## Ti3Au5 (P4/mmm), (110) surface, 12.0 Å film
MACE-MPA-0 (machine-learned potential) results
surface energy per unit area: 1.09 J/m2

## Ca4Pd2N (I4/mmm), (100) facet, 7.0 Å film
rev-vdW-DF2 results
remark: doubtful: it includes the strain energy of another functional's geometry
surface energy per unit area: 0.76 J/m2

## CaNi4Ge6 (I-42m), (100) facet, 9.4 Å film
SevenNet-l3i5 (machine-learned potential) results
surface energy per unit area: 0.82 J/m2

## CsRbCd2P2 (P-3m1), (11-20) surface, 11.0 Å film
mBEEF results
remark: doubtful: it includes the strain energy of another functional's geometry
surface energy per unit area: 0.38 J/m2

## Au8Sb (I4/mmm), (100) facet, 8.9 Å film
optB88-vdW results
remark: doubtful: it includes the strain energy of another functional's geometry
surface energy per unit area: 1.00 J/m2

## Ti3Ru (Immm), (010) facet, 8.9 Å film
HSEsol results
remark: doubtful: it includes the strain energy of another functional's geometry
surface energy per unit area: 2.41 J/m2

## CaSn2Se3 (C2/m), (010) facet, 19.0 Å film
PET-OMat-S (machine-learned potential) results
surface energy per unit area: 0.35 J/m2

## La5GaSe4 (I4/m), (100) facet, 19.2 Å film
r2SCAN+D4 results
remark: doubtful: it includes the strain energy of another functional's geometry
surface energy per unit area: 0.98 J/m2

## MnAlB (C2/m), (010) facet, 7.3 Å film
r2SCAN results
surface energy per unit area: 2.06 J/m2

## MnNi2Al3 (P4/mmm), (110) surface, 5.9 Å film
PBEsol results
surface energy per unit area: 1.97 J/m2

## MgPbSe2 (R3m), (11-20) facet, 6.0 Å film
HSE06 results
surface energy per unit area: 0.36 J/m2

## MgSc5Pt4 (P4/mmm), (101) facet, 9.8 Å film
mBEEF results
remark: doubtful: it includes the strain energy of another functional's geometry
surface energy per unit area: 1.68 J/m2

## Co3PdNi2 (P-6m2), (11-20) surface, 7.6 Å film
r2SCAN+rVV10 results
remark: doubtful: it includes the strain energy of another functional's geometry
surface energy per unit area: 2.45 J/m2

## 2H-BaNiO3 (P63/mmc), (11-20) facet, 8.4 Å film
r2SCAN+rVV10 results
surface energy per unit area: 1.24 J/m2

## V3C (Pnma), (100) facet, 8.2 Å film
PBEsol results
surface energy per unit area: 3.68 J/m2

## Zr3Ti2Zn (P4/mmm), (110) facet, 6.4 Å film
PBEsol results
surface energy per unit area: 1.69 J/m2

## Sr8Ag (I4/mmm), (100) facet, 6.8 Å film
TM results
remark: doubtful: it includes the strain energy of another functional's geometry
surface energy per unit area: 0.42 J/m2

## AlB2-type ZrB2, (10-11) facet, 10.8 Å film
optB88-vdW results
remark: doubtful: it includes the strain energy of another functional's geometry
surface energy per unit area: 3.05 J/m2

## V2NbTa2C5 (I4/mmm), (110) facet, 4.3 Å film
r2SCAN+SOC results
surface energy per unit area: 1.63 J/m2

## CrAs2 (C2/m), (110) facet, 8.8 Å film
r2SCAN results
remark: doubtful
surface energy per unit area: 0.97 J/m2

## Mg8Ag6Sn (R-3), (10-11) facet, 12.8 Å film
optPBE-vdW results
remark: doubtful: it includes the strain energy of another functional's geometry
surface energy per unit area: 0.92 J/m2

## LaAgOSe (P4/nmm), (100) facet, 10.2 Å film
PBEsol results
surface energy per unit area: 0.89 J/m2

## La4Sn2O (I4/mmm), (100) facet, 7.2 Å film
PBEsol results
surface energy per unit area: 0.96 J/m2

## AuBi2Sb (R-3m), (10-10) facet, 6.2 Å film
PET-OMAD-S (machine-learned potential) results
surface energy per unit area: 0.46 J/m2